revPBE gives bcc iron an elastic Debye temperature of 453.1 K. Measurements on it find a Debye temperature of 460 K (298 K, calorimetric, from heat capacity).

r2SCAN predicts that In₅ScN₆ [P31m] has an elastic Debye temperature of 390.7 K.

PBEsol gives HfN (hafnium nitride) [Fm3̄m] (same cell size and shape as InN) an elastic Debye temperature of 449.6 K. In experiments on unstrained HfN (NaCl type, Fm-3m), the Debye temperature is 291 K (298 K, diffraction, X-ray Debye-Waller factors).

PBE gives ordered Cd₀.₅Mg₀.₅ [P6̄m2] (same cell size and shape as CdZn) an elastic Debye temperature of 271.5 K.

PBEsol gives ordered Sc₀.₇₅In₀.₂₅N [C2/m] an elastic Debye temperature of 722.5 K.

PBEsol gives LiInS₂ (lithium thioindate) [P3m1] an elastic Debye temperature of 241.7 K.

r2SCAN gives AlBAs₂ [P4̄m2] an elastic Debye temperature of 499.9 K.

PET-OMAD-S (machine-learned potential) gives In2Ga3AlP6 [Cm] an elastic Debye temperature of 359.2 K.

PBEsol predicts that YCu₂Er [Fm3̄m] has an elastic Debye temperature of 263.6 K.

PBEsol gives wurtzite indium phosphide [P6₃mc] an elastic Debye temperature of 293.5 K. In the lab, InP (F-43m) shows a Debye temperature of 420 K.

PBE predicts that Ni₂CN [P4/mmm] has an elastic Debye temperature of 491.1 K.

PBE gives PbTaAsO₆ [P312] an elastic Debye temperature of 333.9 K.

PBE predicts that LuSH [P4/nmm] has an elastic Debye temperature of 371.9 K.

PET-MAD-S 1.6 (machine-learned potential) gives B₅P₄Sb [Imm2] an elastic Debye temperature of 836.4 K.

r2SCAN gives ordered Zr₀.₅Ti₀.₅N [P4/mmm] an elastic Debye temperature of 771.9 K.

PBEsol+D3 gives NaOH (sodium hydroxide) [Pbcm] an elastic Debye temperature of 504.9 K.

PET-MAD-S 1.6 (machine-learned potential) predicts that ordered Ge₁.₅Sn₁.₅N₄ [Imm2] has an elastic Debye temperature of 605.4 K.

LDA gives Sn2CO6 [C2] an elastic Debye temperature of 273.5 K.

LDA predicts that ordered Cd₀.₅Zn₀.₅SnO₃ [R3] has an elastic Debye temperature of 388.1 K.

PBEsol predicts that K₂TaSbO₆ [P4/mmm] has an elastic Debye temperature of 632.0 K.

PET-OMat-S (machine-learned potential) predicts that CoNi₂B₃ [C2/m] has an elastic Debye temperature of 666.7 K.

PBEsol predicts that Ga5P2As2Sb [Imm2] (on the lattice of Al5P2As2Sb) has an elastic Debye temperature of 340.6 K.

CHGNet 0.3.0 (machine-learned potential) predicts that HfVO4 [Pmn21] has an elastic Debye temperature of 312.3 K.

PBEsol predicts that Al₃PSb₂ [Imm2] (same cell size and shape as Ga₃PSb₂) has an elastic Debye temperature of 330.6 K.